{"compound": "amorphous InGaZnO4 of low density (5.53 g/cm³)", "system": "O atom (bonded to 1 In and 3 Zn; 2.90 Å from the defect) at interstitial H (charge -1; as H on metal; nearest metals In at 2.0 Å, In at 2.0 Å, Zn at 2.4 Å, Zn at 2.9 Å and In at 3.1 Å)", "method": "HSE06 on r2SCAN geometries", "remark": "such values missed their lab check; a learned potential made the glass; usually not the lowest form at this charge", "nuclear quadrupole coupling constant C_Q of ¹⁷O [MHz]": 2.78}
{"compound": "amorphous phase of In-Ga-Zn-O with 4:2:3 cation stoichiometry", "system": "O atom (bonded to 3 In; to 4 In without the defect; 2.94 Å from the defect) at an O vacancy holding two H (charge +2; as one H on metal and a hydroxyl; the missing O was bonded to 3 In; nearest metals In at 2.1 Å, In at 2.5 Å, Zn at 2.8 Å, In at 2.9 Å and Zn at 3.4 Å)", "method": "HSE06 on r2SCAN geometries", "remark": "such values missed their lab check; a learned potential made the glass; the sign means little, as η is near 1", "nuclear quadrupole coupling constant C_Q of ¹⁷O [MHz]": -2.64}